DFT results

## monoclinic AsTe in P2_1/c
r²SCAN+rVV10 results
formation energy: 0.05 eV/atom

## monoclinic Li3Fe2SbO6 in Cm
r²SCAN+U results
shear modulus: 52 GPa
Young's modulus: 134 GPa

## hexagonal CoNb2N3 in P-62m, dilute limit of Mo doping
r2SCAN meta-GGA results
heat of solution of Mo on Nb's site: -0.79 eV
heat of solution of Mo on Nb's site at saturation: 0.46 eV
change of volume by one atom of Mo on Nb's site: -1.9 Å³

## orthorhombic LiSrAs in Pnma
r²SCAN+rVV10 results
magnetic moment: 0.00 μB/atom